First-principles data

Calculations on NbMo4Pt2Ru (space group P-4m2) with r2SCAN yield a ρ of 12.88 g/cm3, a nearest-neighbor distance averaged over all atoms of 2.544 Å, an a-axis lattice constant of 5.009 Å, a c-axis lattice parameter of 4.975 Å and an average nearest-neighbor distance at the 14-coordinate Ru site of 2.886 Å.

With r2SCAN, we obtain for TaNb3N4O4 (space group P1) a ρ of 7.494 g/cm3, a nearest-neighbor distance averaged over all atoms of 2.012 Å, an a-axis lattice constant of 4.979 Å, a cell length b of 5.039 Å, a c-axis lattice parameter of 5.194 Å and an average distance d_avg from Ta to the 7 nearest atoms of 2.090 Å.

With r2SCAN, we obtain for Ge1 Na1 Sb1 (space group P3m1) a ρ of 4.337 g/cm3, a nearest-neighbor distance averaged over all atoms of 2.850 Å, an a-axis lattice constant of 4.040 Å, a c-axis lattice parameter of 5.889 Å and an average nearest-neighbor distance at the 6-coordinate Na site of 3.254 Å.

Calculations on Cs2 Mg1 Pb1 S4 (space group I-42m) with HSE06 yield a ρ of 4.170 g/cm3, a nearest-neighbor distance averaged over all atoms of 2.748 Å, an a-axis lattice constant of 8.472 Å, a c-axis lattice parameter of 6.941 Å and an average nearest-neighbor distance at the 2-coordinate S site of 2.513 Å.

Calculations on Rh1 Sc1 Te1 (space group F-43m) (+0.75% biaxial strain in the (001) plane) with HSE06 yield a ρ of 7.422 g/cm3, a nearest-neighbor distance averaged over all atoms of 2.715 Å, a shortest Rh nearest-neighbour distance of 2.715 Å, a distance from rhodium to the furthest atom in its first coordination sphere of 2.715 Å and a (001) out-of-plane strain of -0.684 %.

Calculations on Sn2 Te3 (space group P-3m1) with rVV10 yield a ρ of 6.155 g/cm3, a nearest-neighbor distance averaged over all atoms of 3.072 Å, an a-axis lattice constant of 4.355 Å, a c-axis lattice parameter of 10.19 Å and a first-shell ⟨d⟩ at the Te site of 3.126 Å.

Calculations on Al2 Co3 Ge1 (space group P4/mmm) with r2SCAN yield a ρ of 7.285 g/cm3, a nearest-neighbor distance averaged over all atoms of 2.442 Å, an a-axis lattice constant of 2.856 Å, a c-axis lattice parameter of 8.480 Å and an average nearest-neighbor distance at the 8-coordinate Ge site of 2.434 Å.

Calculations on Cs2 S3 Se1 Sr1 Zn2 (space group Cm) with r2SCAN yield a ρ of 4.193 g/cm3, a nearest-neighbor distance averaged over all atoms of 2.669 Å, an a-axis lattice constant of 16.14 Å, a cell length b of 4.158 Å, a c-axis lattice parameter of 8.266 Å and a ∠(a, c) of the conventional cell of 109.8 degrees.

With HSE06, we obtain for Al2 In2 P3 Sb1 (space group Pmm2) a ρ of 4.149 g/cm3, a nearest-neighbor distance averaged over all atoms of 2.473 Å, an a-axis lattice constant of 4.144 Å, a cell length b of 8.238 Å, a c-axis lattice parameter of 5.841 Å and an average distance d_avg from In to the 4 nearest atoms of 2.604 Å.

With HSE06, we obtain for B1 Br1 Cd2 Cl1 Cs1 O3 (space group R3) a ρ of 3.483 g/cm3, a nearest-neighbor distance averaged over all atoms of 2.043 Å, an a-axis lattice constant of 5.285 Å, a c-axis lattice parameter of 31.45 Å and an average nearest-neighbor distance at the 6-coordinate Cs site of 3.555 Å.

With r2SCAN, we obtain for Ru2Al7 (space group P-31m) a ρ of 4.896 g/cm3, a nearest-neighbor distance averaged over all atoms of 2.631 Å, an a-axis lattice constant of 4.855 Å, a c-axis lattice parameter of 6.496 Å and an average nearest-neighbor distance at the 12-coordinate Ru site of 2.715 Å.

With rVV10, we obtain for Hf2 S3 Se3 W1 (space group P3m1) a ρ of 7.114 g/cm3, a nearest-neighbor distance averaged over all atoms of 2.589 Å, an a-axis lattice constant of 3.617 Å, a c-axis lattice parameter of 18.01 Å and an average nearest-neighbor distance at the 6-coordinate W site of 2.507 Å.

With HSE06, we obtain for Ba1 Ge2 O6 Sr1 (space group Fm-3m) a ρ of 6.776 g/cm3, a nearest-neighbor distance averaged over all atoms of 2.085 Å, an a-axis lattice constant of 7.703 Å and an average nearest-neighbor distance at the 6-coordinate Ge site of 1.926 Å.

With r2SCAN, we obtain for CuCNTe (space group R3m) a ρ of 3.874 g/cm3, a nearest-neighbor distance averaged over all atoms of 1.570 Å, an a-axis lattice constant of 4.306 Å and a c-axis lattice parameter of 17.39 Å.

Calculations on Ti3InN (space group Pm-3m) (-2% biaxial strain in the (001) plane) with r2SCAN yield a ρ of 6.198 g/cm3, a nearest-neighbor distance averaged over all atoms of 2.243 Å, a shortest N nearest-neighbour distance of 2.049 Å, a distance from nitrogen to the furthest atom in its first coordination sphere of 2.174 Å and a (001) out-of-plane strain of 3.978 %. In the lab, unstrained Ti3InN (cubic, Pm-3m) shows a density of 6.15 g/cm³ (X-ray density).

With r2SCAN, we obtain for Fe2 Ge2 La1 (space group I4/mmm) a ρ of 7.657 g/cm3, a nearest-neighbor distance averaged over all atoms of 2.510 Å, an a-axis lattice constant of 4.122 Å, a c-axis lattice parameter of 10.11 Å and an average nearest-neighbor distance at the 4-coordinate Fe site of 2.323 Å. In experiments on Fe2 Ge2 La1 (I4/mmm), a = 4.11, c = 10.581 Å (CeAl2Ga2 type).

Calculations on Ni2AlGa (space group P4/mmm) with r2SCAN yield a ρ of 7.521 g/cm3, a nearest-neighbor distance averaged over all atoms of 2.486 Å, an a-axis lattice constant of 4.020 Å, a c-axis lattice parameter of 2.925 Å and an average nearest-neighbor distance at the 8-coordinate Ni site of 2.486 Å.

With r2SCAN, we obtain for CaZrPt2 (space group P4/mmm) a ρ of 10.66 g/cm3, a nearest-neighbor distance averaged over all atoms of 2.898 Å, an a-axis lattice constant of 3.366 Å, a c-axis lattice parameter of 7.170 Å and an average nearest-neighbor distance at the 13-coordinate Pt site of 3.104 Å.

Calculations on Cu3 S1 Se2 Ta1 Te1 (space group Cm) with r2SCAN yield a ρ of 6.184 g/cm3, a nearest-neighbor distance averaged over all atoms of 2.386 Å, an a-axis lattice constant of 8.032 Å, a cell length b of 8.074 Å, a c-axis lattice parameter of 5.712 Å and a ∠(a, c) of the conventional cell of 92.47 degrees.

Calculations on Gd3GaO (space group Pm-3m) (-1.2% uniaxial strain along [001]) with PBEsol (remark: not the ground state) yield a ρ of 8.988 g/cm3, a nearest-neighbor distance averaged over all atoms of 2.532 Å, a shortest Gd nearest-neighbour distance of 2.321 Å, a distance from gadolinium to the furthest atom in its first coordination sphere of 2.355 Å and an average lateral strain of 0.246 %.

With r2SCAN, we obtain for Ca2InPN4 (space group Pmn21) a ρ of 4.091 g/cm3, a nearest-neighbor distance averaged over all atoms of 1.861 Å, an a-axis lattice constant of 6.642 Å, a cell length b of 6.379 Å, a c-axis lattice parameter of 5.403 Å and an average nearest-neighbor distance at the 4-coordinate Ca site of 2.344 Å.

With r2SCAN, we obtain for Ca1 Mg2 Te3 (space group Immm) a ρ of 4.587 g/cm3, a nearest-neighbor distance averaged over all atoms of 2.976 Å, an a-axis lattice constant of 4.290 Å, a cell length b of 6.162 Å, a c-axis lattice parameter of 12.91 Å and an average nearest-neighbor distance at the 6-coordinate Te site of 3.055 Å.

Calculations on Au1 Br3 Cs2 Rb2 (space group Cmmm) with r2SCAN yield a ρ of 3.990 g/cm3, a nearest-neighbor distance averaged over all atoms of 3.554 Å, an a-axis lattice constant of 10.09 Å, a cell length b of 14.33 Å, a c-axis lattice parameter of 5.030 Å and an average distance d_avg from Cs to the 6 nearest atoms of 3.568 Å.

Calculations on As2 Ir2 Zr1 (space group I4/mmm) with r2SCAN yield a ρ of 12.00 g/cm3, a nearest-neighbor distance averaged over all atoms of 2.581 Å, an a-axis lattice constant of 3.919 Å, a c-axis lattice parameter of 11.27 Å and an average nearest-neighbor distance at the 4-coordinate Ir site of 2.457 Å.

With r2SCAN, we obtain for Ti3 W1 (space group Cmcm) a ρ of 8.226 g/cm3, a nearest-neighbor distance averaged over all atoms of 2.707 Å, an a-axis lattice constant of 6.650 Å, a cell length b of 8.984 Å, a c-axis lattice parameter of 4.426 Å and an average nearest-neighbor distance at the 8-coordinate Ti site of 2.800 Å.

With r2SCAN, we obtain for Ca4 S5 Se1 (space group Cm) a ρ of 2.881 g/cm3, a nearest-neighbor distance averaged over all atoms of 2.587 Å, an a-axis lattice constant of 8.484 Å, a cell length b of 7.457 Å, a c-axis lattice parameter of 7.283 Å and a ∠(a, c) of the conventional cell of 90.88 degrees.

Calculations on As2 Si1 V3 Zr3 (space group P-62m) with r2SCAN yield a ρ of 6.678 g/cm3, a nearest-neighbor distance averaged over all atoms of 2.623 Å, an a-axis lattice constant of 6.944 Å, a c-axis lattice parameter of 3.599 Å and an average nearest-neighbor distance at the 12-coordinate V site of 2.870 Å.

Calculations on Hf2 S6 Zr1 (space group Cm) with r2SCAN yield a ρ of 5.189 g/cm3, a nearest-neighbor distance averaged over all atoms of 2.526 Å, an a-axis lattice constant of 18.75 Å, a cell length b of 3.691 Å, a c-axis lattice parameter of 5.926 Å and a ∠(a, c) of the conventional cell of 90.48 degrees.

With r2SCAN, we obtain for ZrW2AlC2 (space group P63/mmc) a ρ of 10.80 g/cm3, a nearest-neighbor distance averaged over all atoms of 2.268 Å, an a-axis lattice constant of 3.080 Å, a c-axis lattice parameter of 19.08 Å and an average nearest-neighbor distance at the 3-coordinate W site of 2.131 Å.

With HSE06, we obtain for As2 Ba1 Ca1 Li2 (space group P-3m1) a ρ of 4.005 g/cm3, a nearest-neighbor distance averaged over all atoms of 2.826 Å, an a-axis lattice constant of 4.529 Å, a c-axis lattice parameter of 7.962 Å and an average nearest-neighbor distance at the 3-coordinate As site of 2.632 Å.

With r2SCAN+rVV10, we obtain for S2 Se4 Sn3 (space group P-3m1) a ρ of 5.361 g/cm3, a nearest-neighbor distance averaged over all atoms of 2.666 Å, an a-axis lattice constant of 3.771 Å, a c-axis lattice parameter of 18.52 Å and an average nearest-neighbor distance at the 6-coordinate Sn site of 2.666 Å.

With r2SCAN, we obtain for In2Al4P3Sb3 (space group P3m1) a ρ of 4.146 g/cm3, a nearest-neighbor distance averaged over all atoms of 2.486 Å, an a-axis lattice constant of 4.223 Å, a c-axis lattice parameter of 20.63 Å and an average nearest-neighbor distance at the 4-coordinate Al site of 2.558 Å.